Simulation summary

formula; symmetry; case; method; remark; result
MgRh2Al; P4/mmm; (110) surface, 4.2 Å film; r2SCAN; -; electronic density of states near the Fermi level (within about 0.2 eV) 0.576 states/eV per atom
Hf5Mn4Ru; P4/mmm; (110) surface, 8.9 Å film; r2SCAN; -; "electronic density of states near the Fermi level (within about 0.2 eV) 0.848 states/eV per atom; spin polarisation of the electronic states near the Fermi level -22.78 %; largest single-site spin moment (m_max) 3.569 μ_B"
YbAl2Si2; P-3m1; (11-20) surface, 16.5 Å film; HSE06; doubtful; electronic density of states near the Fermi level (within about 0.2 eV) 0.057 states/eV per atom
ScAuIn; P63/mmc; (10-10) surface, 12.4 Å film; HSE06; -; electronic density of states near the Fermi level (within about 0.2 eV) 0.486 states/eV per atom
MnFe5Al6; Cmmm; (010) surface, 6.1 Å film; PBEsol; -; "electronic density of states near the Fermi level (within about 0.2 eV) 1.115 states/eV per atom; spin polarisation of the electronic states near the Fermi level -60.06 %; largest single-site spin moment (m_max) 2.506 μ_B"
TiNbAu; P4/nmm; (100) surface, 8.3 Å film; rMS-RPBEl; -; electronic density of states near the Fermi level (within about 0.2 eV) 0.915 states/eV per atom
Co4PdNi; Amm2; -; r2SCAN; -; "electronic density of states near the Fermi level (within about 0.2 eV) 0.843 states/eV per atom; spin polarisation of the electronic states near the Fermi level -68.78 %; largest single-site spin moment (m_max) 1.926 μ_B"
AgZn2Ga; P4/mmm; (110) surface, 7.2 Å film; r2SCAN; -; electronic density of states near the Fermi level (within about 0.2 eV) 0.273 states/eV per atom
Ba2CuN2; I4/mmm; (100) surface, 6.0 Å film; HSE06; -; electronic density of states near the Fermi level (within about 0.2 eV) 0.456 states/eV per atom
Mn2FeSn; F-43m; -; rMS-RPBEl; -; "electronic density of states near the Fermi level (within about 0.2 eV) 1.019 states/eV per atom; mean magnitude of the group velocity on the Fermi surface 2.568 10⁵ m/s; spin polarisation of the electronic states near the Fermi level -45.87 %; largest single-site spin moment (m_max) 3.468 μ_B"
Ti6IrCo; I4/mmm; (100) surface, 6.4 Å film; r2SCAN; doubtful; "electronic density of states near the Fermi level (within about 0.2 eV) 0.913 states/eV per atom; spin polarisation of the electronic states near the Fermi level 13.07 %; largest single-site spin moment (m_max) 1.407 μ_B"
MgPt5Al2; I4/mmm; (100) surface, 6.0 Å film; r2SCAN; doubtful; electronic density of states near the Fermi level (within about 0.2 eV) 0.531 states/eV per atom
ordered In0.6Ga0.4Te; I4/mmm; (110) surface, 12.1 Å film; r2SCAN+SOC; doubtful: the k-mesh, or the interpolation on it, may be too coarse; electronic density of states near the Fermi level (within about 0.2 eV) 0.372 states/eV per atom
CaCu2Si; P63/mmc; (10-10) surface, 7.0 Å film; HSE06; doubtful; electronic density of states near the Fermi level (within about 0.2 eV) 0.157 states/eV per atom
V2W5; C2/m; (001) surface, 13.7 Å film; r2SCAN+SOC; -; electronic density of states near the Fermi level (within about 0.2 eV) 0.634 states/eV per atom
Sc6BiSe3; P21/m; (100) surface, 10.0 Å film; HSE12s; -; electronic density of states near the Fermi level (within about 0.2 eV) 0.562 states/eV per atom
V3S4 (trivanadium tetrasulfide); C2/m; -; PBEsol; not the ground state; "electronic density of states near the Fermi level (within about 0.2 eV) 0.541 states/eV per atom; spin polarisation of the electronic states near the Fermi level 6.26 %; largest single-site spin moment (m_max) 1.389 μ_B"
BaAu2GaSi; P4/nmm; (100) surface, 9.1 Å film; r2SCAN; doubtful; electronic density of states near the Fermi level (within about 0.2 eV) 0.487 states/eV per atom
hcp calcium metal; -; (0001) surface, 9.6 Å film; r2SCAN; doubtful; electronic density of states near the Fermi level (within about 0.2 eV) 1.431 states/eV per atom
Hf2TaNbGe2; Immm; (100) surface, 5.7 Å film; r2SCAN+SOC; -; electronic density of states near the Fermi level (within about 0.2 eV) 0.999 states/eV per atom
MgZr2Au3; -; film, in (101) orientation,, about 12 Å thick ({301} on the underlying tetragonal axes); HSE06; -; electronic density of states near the Fermi level (within about 0.2 eV) 0.634 states/eV per atom
Ba3As; R-3m; (11-20) surface, 4.6 Å film; HSE06; -; electronic density of states near the Fermi level (within about 0.2 eV) 0.930 states/eV per atom
W2Pt3Pd; Pmm2; -; mBEEF; -; electronic density of states near the Fermi level (within about 0.2 eV) 0.554 states/eV per atom
ordered Ni2Ge0.5Si0.5; Pmn21; (100) surface, 7.5 Å film; LDA; -; electronic density of states near the Fermi level (within about 0.2 eV) 0.666 states/eV per atom